Si–N bond cleavage in SiH2(NH2)–NHSiH3 (cluster model of H-rich nitride or polysilazane) by HF in aqueous solution, 3 added explicit waters, c(etchant) = 1 mol/L, along the associative path by r2SCAN-D4/SMD//B3LYP-D4 (remark: this method missed its lab check; in ωB97M-V/SMD it lies below a neighboring minimum, so is no barrier from that side) -> Gibbs energy ΔG of the Si–N bond-breaking transition state TS3 at 25 °C referenced to infinitely separated reactants -45.7 kJ mol⁻¹
Si(NHSiH3)2(OH)-NHSiH3 + H2O reaction in aqueous solution (H2PO4⁻-assisted Si–N cleavage, silicon nitride cluster model), 3 added explicit waters, c(etchant) = 1 mol/L, along the associative path by ωB97M-V/C-PCM//B3LYP-D4 (remark: this method missed its lab check; in ωB97M-V/SMD it lies below a neighboring minimum, so is no barrier from that side) -> Gibbs energy ΔG of the Si–N bond-breaking transition state TS3 at 25 °C referenced to infinitely separated reactants 36.4 kJ mol⁻¹
breaking of the Si-Sn bond in a cluster model of SiGeSn, SiH2(OH)-SnH3, on reaction with HF2⁻ in the aqueous phase, microsolvated by 3 additional H2O, c(etchant) = 1 mol/L, direct path without an adduct by DLPNO-CCSD(T)/CBS//B3LYP-D4 plus ωB97M-V/SMD solvation (remark: this method missed its lab check; in ωB97M-V/SMD it lies below a neighboring minimum, so is no barrier from that side) -> ΔG‡ for H transfer via TS3 measured from the separated reactants at 25 °C -6.2 kJ mol⁻¹
the aqueous cleavage of the Si-N bond of Si(NHSiH3)2(NH2)-NHSiH3 (a cluster model of silicon nitride) by HF2⁻, 3 further explicit waters, etchant at 1 mol/L, associative path by PBE0-D3(BJ)/SMD//B3LYP-D4 (remark: this method missed its lab check; in ωB97M-V/SMD it lies below a neighboring minimum, so is no barrier from that side) -> ΔG‡ for H transfer via TS3 measured from the separated reactants at 25 °C 41.2 kJ mol⁻¹
aqueous cleavage of the Si-Ge bond of Si(OSiH3)3-GeH3 (a cluster model of SiGe under its native oxide) by HF, 3 added explicit waters, c(etchant) = 1 mol/L, along the associative path by PBE0-D3(BJ)/SMD//B3LYP-D4 (remark: this method missed its lab check; in ωB97M-V/SMD it lies below a neighboring minimum, so is no barrier from that side) -> ΔG‡ for H transfer via TS3 measured from the separated reactants at 25 °C 37.2 kJ mol⁻¹
aqueous cleavage of the In-O bond of In(OH)2(H2O)-OZn(OH)(H2O)2 (a cluster model of an oxide of In, Ga, Zn or Sn, such as IGZO or ITO) by HF with H3O⁺, route starting with metal binding of the new group, in 1 M pre-associated etchant with 3 extra explicit solvent waters by LC-ωPBE-D3(BJ)/SMD//B3LYP-D4 (remark: this method missed its lab check; in ωB97M-V/SMD it lies below a neighboring minimum, so is no barrier from that side; includes the metal's uptake of water; the metal may hold too few waters; forms with a further bridge, which can be much lower, were left out) -> Gibbs energy ΔG of the In–O bond-breaking transition state TS3 at 25 °C referenced to infinitely separated reactants -65.3 kJ mol⁻¹
acid attack by aqueous H3O⁺ that hydrolyzes the Si-O bond of the Si oxynitride model cluster Si(OSiH3)2(NH2)-OSiH3, 3 added explicit waters, c(etchant) = 1 mol/L, along the associative path by ωB97M-V/C-PCM//B3LYP-D4 (remark: this method missed its lab check; in ωB97M-V/SMD it lies below a neighboring minimum, so is no barrier from that side) -> ΔG‡ for H transfer via TS3 measured from the separated reactants at 25 °C 15.1 kJ mol⁻¹
aqueous cleavage of the Si-O bond of Si(OSiH3)2(CH3)-OSiH3 (a cluster model of a low-k organosilicate) by HF with acetic acid, associative reaction path, 1 M etchant as a preformed complex, 3 added explicit waters by ωB97M-V/SMD//B3LYP-D4 (remark: this method missed its lab check; in ωB97M-V/SMD it lies below a neighboring minimum, so is no barrier from that side) -> Gibbs energy ΔG of the Si–O bond-breaking transition state TS3 at 25 °C referenced to infinitely separated reactants 46.6 kJ mol⁻¹
breaking of the Al-O bond by aqueous F⁻ in aluminum silicate modeled as the cluster Al(OH)2(H2O)-OSi(OH)3, explicit solvation by 3 further H2O, 1 mol dm⁻³ etchant, mechanism in which the metal first coordinates the new ligand by LC-ωPBE-D3(BJ)/SMD//B3LYP-D4 (remark: this method missed its lab check; in ωB97M-V/SMD it lies below a neighboring minimum, so is no barrier from that side; includes the metal's uptake of water; the metal may hold too few waters; forms with a further bridge, which can be much lower, were left out) -> Gibbs energy ΔG of the Al–O bond-breaking transition state TS3 at 25 °C referenced to infinitely separated reactants -4.2 kJ mol⁻¹
Si–N bond scission by N(CH3)4⁺/OH⁻ in water for the Si(OH)3-NH2 cluster model of silicon nitride, associative reaction path, 1 M etchant as a preformed complex, 3 added explicit waters by r2SCAN-D4/SMD//B3LYP-D4 (remark: this method missed its lab check; in ωB97M-V/SMD it lies below a neighboring minimum, so is no barrier from that side) -> ΔG‡ for H transfer via TS3 measured from the separated reactants at 25 °C -14.1 kJ mol⁻¹, G(TS4) − G(separated reactants) for Si-N cleavage at 25 °C -13.0 kJ mol⁻¹
the aqueous cleavage of the Ge-O bond of Ge(OH)F2-OGe(OH)3 (a cluster model of GeO2) by acid hydrolysis with H3O⁺, 3 further explicit waters, etchant at 1 mol/L, associative path by LC-ωPBE-D3(BJ)/SMD//B3LYP-D4 (remark: this method missed its lab check; in ωB97M-V/SMD it lies below a neighboring minimum, so is no barrier from that side; probably too high, as the hydronium must stay beside the bond) -> ΔG‡ for H transfer via TS3 measured from the separated reactants at 25 °C 21.0 kJ mol⁻¹
HF2⁻-induced splitting of the Si–N bond of the water-solvated silicon nitride cluster Si(NH2)(OH)2-N(SiH3)2, 3 added explicit waters, c(etchant) = 1 mol/L, along the associative path by PBE0-D3(BJ)/SMD//B3LYP-D4 (remark: this method missed its lab check; in ωB97M-V/SMD it lies below a neighboring minimum, so is no barrier from that side) -> ΔG‡ for H transfer via TS3 measured from the separated reactants at 25 °C 35.8 kJ mol⁻¹
aqueous-phase reaction of HF with SiH2(OH)-SiH2SiH3 (Si cluster model) that breaks the Si-Si bond, 3 added explicit waters, c(etchant) = 1 mol/L, along the associative path by PBE0-D3(BJ)/SMD//B3LYP-D4 (remark: this method missed its lab check; in ωB97M-V/SMD it lies below a neighboring minimum, so is no barrier from that side) -> ΔG‡ for H transfer via TS3 measured from the separated reactants at 25 °C 56.2 kJ mol⁻¹
aqueous cleavage of the Si-O bond of Si(OH)2-O in the ring Si(OH)2O(Si(OH)2O)3 (a cluster model of SiO2) by HF2⁻, 3 added explicit waters, c(etchant) = 1 mol/L, along the associative path by r2SCAN-D4/SMD//B3LYP-D4 (remark: this method missed its lab check; in ωB97M-V/SMD it lies below a neighboring minimum, so is no barrier from that side) -> ΔG‡ for H transfer via TS3 measured from the separated reactants at 25 °C -2.0 kJ mol⁻¹, G(TS4) − G(separated reactants) for Si-O cleavage at 25 °C -0.7 kJ mol⁻¹
Ge–Ge bond scission by aqueous HF2⁻ in Ge(SiH3)2(OH)-GeH3 (SiGe cluster model), microsolvated by 3 additional H2O, c(etchant) = 1 mol/L, direct path without an adduct by ωB97M-V/SMD//B3LYP-D4 (remark: this method missed its lab check; in ωB97M-V/SMD it lies below a neighboring minimum, so is no barrier from that side) -> ΔG‡ for H transfer via TS3 measured from the separated reactants at 25 °C 122.9 kJ mol⁻¹
aqueous cleavage of the Si-N bond of Si(OSi(OH)3)(OH)2-NHSiH3 (a cluster model of nitride with silica on it) by OH⁻, 3 added explicit waters, c(etchant) = 1 mol/L, along the associative path by LC-ωPBE-D3(BJ)/SMD//B3LYP-D4 (remark: this method missed its lab check; in ωB97M-V/SMD it lies below a neighboring minimum, so is no barrier from that side) -> Gibbs energy ΔG of the Si–N bond-breaking transition state TS3 at 25 °C referenced to infinitely separated reactants 8.3 kJ mol⁻¹
the aqueous cleavage of the W-O bond of WO2(OH)-OWO2OH (a cluster model of WO3) by NH2OH (by its O), 3 further explicit waters, etchant at 1 mol/L, a path on which the metal first binds the new group by ωB97M-V/SMD//B3LYP-D4 (remark: this method missed its lab check; no saddle was found, so a constrained structure stands in for it; in ωB97M-V/SMD it lies below a neighboring minimum, so is no barrier from that side; includes the metal's uptake of water; the metal may hold too few waters; forms with a further bridge, which can be much lower, were left out) -> Gibbs energy ΔG of the W–O bond-breaking transition state TS3 at 25 °C referenced to infinitely separated reactants 6.4 kJ mol⁻¹
cleavage of the Ti–O bond by H2O2 (O–O bond retained) in water for the Ti(OH)2F-OTi(OH)3 cluster model of TiO2, explicit solvation by 3 further H2O, 1 mol dm⁻³ etchant, mechanism in which the metal first coordinates the new ligand by r2SCAN-D4/SMD//B3LYP-D4 (remark: this method missed its lab check; in ωB97M-V/SMD it lies below a neighboring minimum, so is no barrier from that side; includes the metal's uptake of water; the metal may hold too few waters; forms with a further bridge, which can be much lower, were left out) -> ΔG of TS3 vs. separated reactants (Ti-O bond forming, 2 H transfers, 25 °C) -35.9 kJ mol⁻¹
the aqueous cleavage of the Si-O bond of SiF-O at a corner of the cage Si4O6, whose other corners bear H (a cluster model of SiO2) by HF2⁻, 3 further explicit waters, etchant at 1 mol/L, associative path by r2SCAN-D4/SMD//B3LYP-D4 (remark: this method missed its lab check; in ωB97M-V/SMD it lies below a neighboring minimum, so is no barrier from that side) -> ΔG‡ for Si-O cleavage with H transfer via TS3 measured from the separated reactants at 25 °C -52.3 kJ mol⁻¹
cleavage of the Si-N bond in Si(NH2)F2-N(SiH3)2 (a Si3N4 model cluster) by aqueous F⁻, 3 added explicit waters, c(etchant) = 1 mol/L, along the associative path by r2SCAN-D4/SMD//B3LYP-D4 (remark: this method missed its lab check; in ωB97M-V/SMD it lies below a neighboring minimum, so is no barrier from that side) -> ΔG‡ for H transfer via TS3 measured from the separated reactants at 25 °C 2.3 kJ mol⁻¹
breaking of the Ga-As bond in a cluster model of GaAs, Ga(OH)2(H2O)-AsH2, on reaction with HF2⁻ in the aqueous phase, explicit solvation by 3 further H2O, 1 mol dm⁻³ etchant, mechanism in which the metal first coordinates the new ligand by r2SCAN-D4/SMD//B3LYP-D4 (remark: this method missed its lab check; in ωB97M-V/SMD it lies below a neighboring minimum, so is no barrier from that side; the vibrations don't confirm a saddle; includes the metal's uptake of water; the metal may hold too few waters) -> Gibbs energy ΔG of the Ga–As bond-breaking transition state TS3 at 25 °C referenced to infinitely separated reactants -0.9 kJ mol⁻¹
the aqueous cleavage of the Ge-H bond of GeH(GeH3)2-H (a cluster model of germanium) by water (helped by ethylenediamine), 3 further explicit waters, etchant at 1 mol/L, associative path by LC-ωPBE-D3(BJ)/SMD//B3LYP-D4 (remark: this method missed its lab check; in ωB97M-V/SMD it lies below a neighboring minimum, so is no barrier from that side) -> ΔG‡ for H transfer via TS3 measured from the separated reactants at 25 °C 133.5 kJ mol⁻¹
cleavage of the Ge–O bond by H3PO4 in water for the GeCl(OH)2-OGeH3 cluster model of GeO2, 3 added explicit waters, c(etchant) = 1 mol/L, along the associative path by ωB97M-V/SMD//B3LYP-D4 (remark: this method missed its lab check; in ωB97M-V/SMD it lies below a neighboring minimum, so is no barrier from that side) -> Gibbs energy ΔG of the Ge–O bond-breaking transition state TS3 at 25 °C referenced to infinitely separated reactants 29.1 kJ mol⁻¹
Si–O bond cleavage in Si(OH)F2-OSiH3 (SiO2 cluster model) by two HF molecules in aqueous solution, associative reaction path, 1 M etchant as a preformed complex, 3 added explicit waters by PBE0-D3(BJ)/SMD//B3LYP-D4 (remark: this method missed its lab check; in ωB97M-V/SMD it lies below a neighboring minimum, so is no barrier from that side) -> Gibbs free energy of TS3 (4 H transfers) relative to the separated reactants at 25 °C 29.2 kJ mol⁻¹, TS5 Gibbs free energy w.r.t. reactants at infinite separation (H transfer, 25 °C) 8.8 kJ mol⁻¹